First-principles data

Formula	Space group	Case	Functional	Remark	Result
amorphous SiO2 with 4.1 Si-CH3 per nm²	-	O atom (in C3H6O2; bonded to C, and to Si of the surface) of reacted EtCOOH (turned into C4H9O2 (with CH3 from the slab, on Si)), coverage 0.69 per nm²	r2SCAN on r2SCAN+rVV10 geometries	one small patch, and a learned potential made the glass; other products may be lower	O Bader charge (ground state) -1.40 e; final-state Bader charge of O, including the core-hole charge -0.79 e; Bader electron gain ΔN of the adsorbate in response to core ionization (overestimates the transferred charge) 0.32
baddeleyite (ZrO<sub>2</sub>)	-	substitutional Be on the Zr site (Be<sub>Zr</sub>), charge -2, atom: O with 1 Be at 1.53 Å and 2 Zr at 2.07 to 2.13 Å, 1.5 Å from the defect	DFT-r2SCAN	-	net Bader charge on O in the ground state -1.45 e; shift in the QTAIM atomic charge of O from its value in the defect-free crystal -0.15 e
α-Al2O3	R-3c	N on O's site, charge -1, atom: O with 4 Al at 1.81 to 2.01 Å, 2.6 Å from the defect	DFT-r2SCAN	-	net Bader charge on O in the ground state -1.68 e; shift in the QTAIM atomic charge of O from its value in the defect-free crystal -0.01 e
amorphous HfO<sub>2</sub> with 6.7 OH groups/nm²	-	surface O atom (bonded to 2 H and Hf; donating 2 H bonds to O; 1.4 Å below the adsorbate-free surface's top heavy atom) beside intact adsorbed CF3COOH, surface concentration Γ = 0.84 nm⁻²	r2SCAN on r2SCAN+rVV10 geometries	one small patch, and a learned potential made the glass; at best metastable, as a reacted form is lower; a bond of the surface opens	O Bader charge (ground state) -1.38 e; final-state Bader charge of O, including the core-hole charge -0.85 e
bare wurtzite ZnO(10-10) surface	-	surface O atom (bonded to 2 Zn, and to Hf of the adsorbate; 0.1 Å below the adsorbate-free surface's top heavy atom) beside the adsorbed product of the step HfCl3* → HfCl2* + Cl* (earlier: HfCl4 dissociates at its bond to Cl), surface concentration Γ = 0.75 nm⁻²	r2SCAN on r2SCAN+rVV10 geometries	the product may have lower forms	O Bader charge (ground state) -1.24 e; final-state Bader charge of O, including the core-hole charge -0.76 e
pristine Ru(0001)	-	O atom (in CO; bonded to C) of reacted tricarbonyl(1,3-cyclohexadiene)ruthenium (split into C8H8O2Ru (on Ru) and CO (on Ru)), surface concentration Γ = 0.99 nm⁻²	r2SCAN on r2SCAN+rVV10 geometries	other products may be lower	O Bader charge (ground state) -1.12 e; final-state Bader charge of O, including the core-hole charge -0.74 e; Bader electron gain ΔN of the adsorbate in response to core ionization (overestimates the transferred charge) 0.93
ZnGaInO<sub>4</sub>	P2/m	Mg-vacancy pair (Mg<sub>Zn</sub>–V<sub>Ga</sub>), Ga and Zn ordered in rows, charge -3, atom: O with 1 Ga at 1.86 Å, 1 Mg at 1.96 Å, 1 Zn at 1.96 Å and 1 In at 2.42 Å, 2.0 Å from the defect	DFT-r2SCAN	-	net Bader charge on O in the ground state -1.37 e; shift in the QTAIM atomic charge of O from its value in the defect-free crystal -0.07 e
bixbyite In<sub>2</sub>O<sub>3</sub>	-	Si-H pair (Si<sub>In</sub>–H<sub>i</sub>), charge +2, on the In site with 6 O at 2.13 to 2.23 Å, atom: O with 1 H at 0.98 Å, 3 In at 2.16 to 2.23 Å and 1 O at 2.53 Å, 1.0 Å from the defect	DFT-r2SCAN	-	net Bader charge on O in the ground state -1.33 e; shift in the QTAIM atomic charge of O from its value in the defect-free crystal -0.04 e